Simulation summary

Crystal  Space group  Method  Remark  Result  experiment
Mg(0001) on top of Mo2C(111)  -  r2SCAN+rVV10  -  interfacial cleavage energy 2.71 J m-2; W_ad (capped at 2γ_metal) 1.33 J m-2; contact angle 0 deg; film–substrate separation 1.32 Å  -
P42/mnm MgF2(110) with a P63/mmc Mo2GaC(10-10) overlayer  -  r2SCAN+rVV10 with HSE06 band edges  this method failed a lab check: a barrier's change between two metals on one substrate  electron injection barrier 2.06 eV; hole injection barrier 7.57 eV  -
BiSc4Te3  I4/mmm, no. 139  r2SCAN+rVV10  -  incompressibility 69 GPa  -
I4/mcm BaTe2(101) on P4/nmm Ba2OTe(001)  -  r2SCAN+rVV10 with HSE06 band edges  -  VBO (film relative to the substrate) 0.905 eV; CBO (film relative to the substrate) -0.431 eV  -
Co on Si(111)  -  r2SCAN with HSE06 band edges  -  electron injection barrier 0.689 eV; hole injection barrier 0.430 eV  Co on Si: Schottky barrier for electrons = 0.81 eV (300 K, n-type, highest reported value)
1L-HfS3/1L-MgAl2Se4  -  r2SCAN+rVV10 with HSE06 band edges  this method failed a lab check: barrier for holes  VBO (bottom layer relative to the top layer) 1.19 eV  -
I-42d ZnSnAs2(101)/P-3m1 MgBr2(0001)  -  r2SCAN+rVV10  -  work of separation (WoS) 0.127 J m-2; minimum distance across the interface d_min 3.36 Å; interface dipole 0.136 eV  -
P-3m1 La2O2Se(0001) with a P63/mmc Mg(0001) overlayer, fit 3  -  r2SCAN+rVV10 with HSE06 band edges  this method failed a lab check: a barrier's change between two metals on one substrate  electron injection barrier 0.651 eV; hole injection barrier 2.61 eV  -